DFT results

[HSE] Ga6Al2AsSb7 (space group Cm), Sn_Sb defect (site 2 of 7), dopant: Sn, 14.3%: theoretical occupied-unoccupied gap = 0.000 eV
[BEEF-vdW] TaW3S7Te (space group P3m1), neutral V_S defect (site 7 of 7), 36 atoms/cell: density of states within about 0.4 eV of the Fermi energy = 0.165 states/eV per atom